Simulation summary

NaCl-type LaTe was studied in phonons alone in r2SCAN, at 300 K, where its electron λ_mfp (300 K, r2SCAN) equals 5.0 nm.
ScPdSn (F-43m) was studied in phonons alone in r2SCAN, at 300 K, where its electron λ_mfp (300 K, r2SCAN) equals 4.5 nm.
Rh₂CdIn (Fm-3m) was studied in phonons alone in r2SCAN, at 300 K, where its electron λ_mfp (300 K, r2SCAN) equals 43.5 nm.
Within phonons alone in r2SCAN, at 300 K, RbIr2P2 (I4/mmm) is found to have an electron λ_mfp (300 K, r2SCAN) of 12.7 nm.
Within phonons alone in r2SCAN, at 300 K, YRu₃B₂ (P6/mmm) is found to have an electron λ_mfp (300 K, r2SCAN) of 3.3 nm.
YbCuGe (P6₃/mmc) was studied in phonons alone in r2SCAN, at 300 K, where its electron λ_mfp (300 K, r2SCAN) equals 3.7 nm.
Within phonons alone in r2SCAN, at 300 K, Ti₃Tc₃BP₂ (P-62m) is found to have an electron λ_mfp (300 K, r2SCAN) of 15.2 nm.
PtTe (R-3m) was studied in phonons alone in r2SCAN, at 300 K, where its electron λ_mfp (300 K, r2SCAN) equals 9.7 nm.
beta1-Mg₃In was studied in phonons alone in r2SCAN, at 300 K, where its electron λ_mfp (300 K, r2SCAN) equals 12.8 nm.
Within phonons alone in r2SCAN, at 300 K, RhAl5 (I4/mcm) is found to have an electron λ_mfp (300 K, r2SCAN) of 6.8 nm.
Li₃Pd₂ (R-3m) was studied in phonons alone in r2SCAN, at 300 K, where its electron λ_mfp (300 K, r2SCAN) equals 20.6 nm.
Within phonons alone in r2SCAN, at 300 K, YAuSn (P6₃mc) is found to have an electron λ_mfp (300 K, r2SCAN) of 44.5 nm.
LaCoSiH (P4/nmm) was studied in phonons alone in r2SCAN, at 300 K, where its electron λ_mfp (300 K, r2SCAN) equals 5.6 nm.
Within phonons alone in r2SCAN, at 300 K, B2 TiRu (Pm-3m) is found to have an electron λ_mfp (300 K, r2SCAN) of 37.7 nm.
Within phonons alone in r2SCAN, at 300 K, CsYHg₄ (P6/mmm) is found to have an electron λ_mfp (300 K, r2SCAN) of 4.1 nm.
LaNiSi (I4₁md) was studied in phonons alone in r2SCAN, at 300 K, where its electron λ_mfp (300 K, r2SCAN) equals 2.3 nm.
Within phonons alone in r2SCAN, at 300 K, NiCu6H2 (R-3m) is found to have an electron λ_mfp (300 K, r2SCAN) of 24.5 nm.
Within phonons alone in r2SCAN, at 300 K, ScAgAu (I4mm) is found to have an electron λ_mfp (300 K, r2SCAN) of 17.4 nm.
γ-TiAl (P4/mmm) was studied in phonons alone in r2SCAN, at 300 K, where its electron λ_mfp (300 K, r2SCAN) equals 6.2 nm.
InTaS₂ (P-6m2) was studied in phonons alone in r2SCAN, at 300 K, where its electron λ_mfp (300 K, r2SCAN) equals 6.1 nm.
VW (P4/nmm) was studied in phonons alone in r2SCAN, at 300 K, where its electron λ_mfp (300 K, r2SCAN) equals 7.6 nm.
SrSnAs (P4/nmm) was studied in phonons alone in r2SCAN, at 300 K, where its electron λ_mfp (300 K, r2SCAN) equals 4.9 nm.
Sr₂N (R-3m) was studied in phonons alone in r2SCAN, at 300 K, where its electron λ_mfp (300 K, r2SCAN) equals 44.6 nm.
CaHg₂ (P6/mmm) was studied in phonons alone in r2SCAN, at 300 K, where its electron λ_mfp (300 K, r2SCAN) equals 6.9 nm.
Within phonons alone in r2SCAN, at 300 K, SrAu2Al2 (P4/nmm) is found to have an electron λ_mfp (300 K, r2SCAN) of 6.2 nm.
Ti₃Au₂C₂ (R-3m) was studied in phonons alone in r2SCAN, at 300 K, where its electron λ_mfp (300 K, r2SCAN) equals 6.6 nm.
Hf₂CuSb₃ (P-4m2) was studied in phonons alone in r2SCAN, at 300 K, where its electron λ_mfp (300 K, r2SCAN) equals 4.7 nm.
Within phonons alone in r2SCAN, at 300 K, Sc₃As₂Te (P-3m1) is found to have an electron λ_mfp (300 K, r2SCAN) of 13.9 nm.
Ca3PdPt2Cd3 (P-62m) was studied in phonons alone in r2SCAN, at 300 K, where its electron λ_mfp (300 K, r2SCAN) equals 17.7 nm.
Within phonons alone in r2SCAN, at 300 K, FeSi (Pm-3m) is found to have an electron λ_mfp (300 K, r2SCAN) of 68.7 nm.
LiGa (P4/mmm) was studied in phonons alone in r2SCAN, at 300 K, where its electron λ_mfp (300 K, r2SCAN) equals 8.9 nm.
Sr₂RhH₄ (I4/mmm) was studied in phonons alone in r2SCAN, at 300 K, where its electron λ_mfp (300 K, r2SCAN) equals 11.2 nm.